formula, theory, remark, log10 of the HPL rate constant k∞ in s⁻¹ at 200 °C, log10 of the HPL rate constant k∞ in s⁻¹ at 300 °C, log10 of the HPL rate constant k∞ in s⁻¹ at 400 °C
gas-phase reaction GaH2Me → GaH + CH4, transition-state theory on PBE0-D3(BJ), not checked against measurements, -15.0, -10.0, -6.4